Calculated properties

At the r2SCAN+D3(BJ)+SOC level, ordered MgZn₀.₇₅Cd₀.₂₅LaIn [P-43m, cubic] shows a ΔH_mix relative to MgLaZnIn (F-43m) and MgLaCdIn (F-43m) of 0.484 meV per atom.
At the r²SCAN level, ordered MgZn₀.₂₅Cd₀.₇₅LaIn [P-43m, cubic] shows a ΔH_mix relative to MgLaZnIn (F-43m) and MgLaCdIn (F-43m) of -0.007 meV per atom.